First-principles data

La7PBr12 (R-3) was studied in r2SCAN+rVV10, where its shear modulus of elasticity equals 11 GPa and its elastic modulus equals 28 GPa.

Within r2SCAN+DMFT at 600 K with a fixed double counting, rhombohedral Co9 Hf2 Th1 (R-3m) is found to have a relative resistivity variation (assumed scattering rate 1/τ → 0.1/τ) of 63 %.

La4Ga2O9 cuspidine was studied in r2SCANh, of the electrons alone, at long wavelengths, where its optical birefringence equals 0.019 and its refr. index equals 1.886.

Within r2SCAN meta-GGA, NaGeIO6 (P312) is found to have a shear modulus of elasticity of 40 GPa and an elastic modulus of 102 GPa.